DFT results

| Formula | Symmetry | Theory | Result |
|---|---|---|---|
| CsBrF$_6$ (cesium hexafluorobromate) | R-3 | GW (G0W0 from r2SCAN) | calculated bandgap energy 7.4 eV |
| TiAuB | P-3m1 | DFT (PBE) | net spin moment 0.0 μB/atom |
| ZrMo2Ni2B4 | Immm | r2SCAN meta-GGA | net spin moment 0.0 μB/atom |
| Tl$_2$HgGeS$_4$ | Pmn2$_1$ | r2SCAN meta-GGA | net spin moment 0.0 μB/atom |